Computed values

LAK predicts that YGaAl2N4 (space group C2/m) (-1% uniaxial strain along [100]) (remark: doubtful: it relaxed to a cell whose proportions differ from the given one's by over 8%) has a harmonic mean of the directional hole effective masses of 0.491 m_0, a strain energy of 1.288 meV/atom and a uniaxial stress (tension positive) of -3.615 GPa.
r²SCAN predicts that PbCd2S2Se (space group P3m1) has a harmonic mean of the directional hole effective masses of 0.641 m_0.
PBE gives Ba1 Hf1 N2 (space group R3m) (remark: doubtful) a harmonic mean of the directional hole effective masses of 1.520 m_0.
TPSS gives ordered Ge0.25Si0.75O2 (space group Cmmm) (-0.8% biaxial strain in the (001) plane) a harmonic mean of the directional hole effective masses of 1.226 m_0, a strain energy of 1.786 meV/atom and an average in-plane normal stress (+ tensile, − compressive) of -4.029 GPa.
LDA predicts that GeSiN2O (space group Cm) (-1.5% biaxial strain in the (001) plane, other dimensions held) (remark: doubtful) has a harmonic mean of the directional hole effective masses of 3.591 m_0.
LDA gives lanthanum lutetium oxide (space group P3m1) (on the lattice of LaScO3) (remark: doubtful) a harmonic mean of the directional hole effective masses of 2.259 m_0.
PBE predicts that indium tantalate (space group Cmc21) (on the lattice of TlTaO4) (remark: doubtful) has a harmonic mean of the directional hole effective masses of 2.286 m_0.
PBEsol gives lead chloride (space group Fm-3m) a harmonic mean of the directional hole effective masses of 1.323 m_0.